DFT results

crystal  symmetry  case  functional  remark  result
Ti3VTe8  R-3m  -  r2SCAN + spin-orbit coupling  -  orbital moments (spins along [110], V) -0.028 μB
Lu2V2O7  No. 1  -  r2SCAN+U shifted to the HSE06 gap  -  refractive index at 589 nm 2.19
In2UBr6  No. 14  -  r2SCAN+U shifted to the HSE06 gap  -  efficiency of an ideal solar cell 0.5 μm thick by direct absorption 9.2 %
WB2/H-terminated diamond(001) contact  -  -  r2SCAN  -  interface energy 1.75 J/m²
SrCaNF  No. 160  oxygen dopant on a fluorine site, under the most favorable growth conditions for the defect  r2SCAN with HSE06 band edges  further charges may be stable  formation energy with Fermi level at valence band top (charge 0) 1.21 eV; formation energy with Fermi level at valence band top (charge -1) 1.86 eV
InIrO4  I41md  -  r2SCAN  -  universal anisotropy index 6.4
P21/m V2O5(001) on R-3m Ge4As2Te7(0001)  -  -  r2SCAN+rVV10 with HSE06 band edges  this method missed its lab check  conduction offset (film less substrate) 0.05 eV
YAuSi2  No. 63  -  r2SCAN  -  field gradient Vzz (Au) -8.79 ×10²¹ V/m²; field gradient's asymmetry (Au) 0.67; quadrupole coupling size (Au) 116 MHz; highest NQR line (Au) 62.4 MHz